DFT results

## TiNb₃O₆ (P6₃22)
r2SCAN+U with independent particles and r2SCAN+U's gap, at long wavelengths results
static birefringence Δn (IPA): 1.019
long-wavelength refractive index (IPA): 3.32